DFT results

Within DFT-HSE06, a neutral Cl interstitial in CsLiTeCl6 (P312) (27-atom cell) (remark: doubtful: the run may have ended in a false, metastable or unconverged electronic or spin state) is found to have a calculated widest band gap in the vicinity of the Fermi level of 2.765 eV, a calculated occupied-unoccupied gap of 0.000 eV, a total spin magnetic moment of the cell of 0.000 Bohr magnetons and a maximum site-projected spin moment of 0.000 Bohr magnetons.